At the r²SCAN+rVV10 level, the reaction N-H* + SiH(NMe2)3 → N-SiH(NMe2)2* + HNMe2 (SiH(NMe2)3 = tris(dimethylamino)silane) on a-Si3N4 slab terminated by NH2 (4.3 nm⁻²) and NH (4.3 nm⁻²) (surface cell area 1.16 nm²) (remark: one patch of a glass that a learned potential made; the slab has a lower form) shows a H–N separation at the saddle point for the bond that forms of 1.22 Å, a Si–N separation at the saddle point for the bond that forms of 2.29 Å, a dTS(N–H) of the bond cleaved in the reaction of 1.37 Å, a dTS(Si–N) of the bond cleaved in the reaction of 1.86 Å, a lower limit of the transition-state imaginary frequency of 1050 cm-1 and a ZPE correction to the transition-state energy, relative to the separated reactants of -0.03 eV.